Simulation summary

rev-vdW-DF2 predicts that an As<sub>Te</sub> center in SnCdCu<sub>2</sub>Se<sub>2</sub>Te<sub>2</sub> [Fmm2] (site fraction 1/8) (remark: doubtful: it includes the strain energy of another functional's geometry) has a substitution energy of 0.56 eV.
BEEF-vdW predicts that a Co<sub>Zn</sub> center in GaZnHf<sub>4</sub>N<sub>2</sub> [P-6m2] (site fraction 1/4) (remark: doubtful) has a substitution energy of 0.81 eV.
BEEF-vdW predicts that Cl substituting for C in Mo2GaC MAX phase [P63/mmc] (1 in 8) (remark: doubtful: it includes the strain energy of another functional's geometry) has a substitution energy of 3.22 eV.
r2SCAN+SOC predicts that an As<sub>Ge</sub> center in Nb<sub>2</sub>TaGe<sub>2</sub> [P4/mbm] (site fraction 1/12) (remark: doubtful: it includes the strain energy of another functional's geometry) has a substitution energy of 0.20 eV.
PET-OMat-S (machine-learned potential) gives Mg substituting for Ag in AuAg2In [I4/mmm] (1 in 18) a substitution energy of -0.65 eV.
DFT (PBEsol) predicts that Sb substituting for Sn in Pd5SnP [P4/mmm] (1 in 4) has a substitution energy of 0.65 eV.
DFT-LDA gives vanadium substituting for W in WBaO<sub>4</sub> [C2/c] (site fraction 1/4) (remark: doubtful: it includes the strain energy of another functional's geometry) a substitution energy of 1.82 eV.
DFT (PBEsol) predicts that a P<sub>Se</sub> center in Zn<sub>4</sub>S<sub>3</sub>Se [P6<sub>3</sub>mc] (site fraction 1/6) has a substitution energy of 1.73 eV.
hybrid DFT (HSE06) predicts that an I<sub>Br</sub> center (site 1 of 2) in PdTl<sub>2</sub>FBr<sub>3</sub> [Amm2] (site fraction 1/12) (remark: doubtful: it includes the strain energy of another functional's geometry) has a substitution energy of 0.35 eV.
DFT (PBEsol) gives a Bi<sub>Po</sub> center in ZnLiFrPo<sub>2</sub> [I-4m2] (site fraction 1/10) a substitution energy of 1.47 eV.
DFT (r2SCAN) gives Pd substituting for Ru in Ca2Ru2O7 [I41/amd] (1 in 8) a substitution energy of 2.09 eV.
r2SCAN+D3(BJ)-ATM gives Al substituting for Zn (site 4 of 5) in ZnO [P3m1] (1 in 15) a substitution energy of -2.71 eV.
DFT (PBEsol) predicts that a Co<sub>Rh</sub> center in In<sub>2</sub>Rh [P4/mmm] (site fraction 1/8) has a substitution energy of 0.98 eV.
vdW-DF2 gives a S<sub>Te</sub> center in Zn<sub>3</sub>HgSe<sub>3</sub>Te [P3m1] (site fraction 1/4) (remark: doubtful: it includes the strain energy of another functional's geometry) a substitution energy of -0.77 eV.
DFT (PBEsol) gives Sc substituting for Zr (site 1 of 2) in Zr4C2SbS [P-6m2] (1 in 16) a substitution energy of 0.05 eV.
OFR2 gives a Li<sub>Sn</sub> center in Sn<sub>2</sub>Ir [Fm-3m] (site fraction 1/16) (remark: doubtful: it includes the strain energy of another functional's geometry) a substitution energy of 0.07 eV.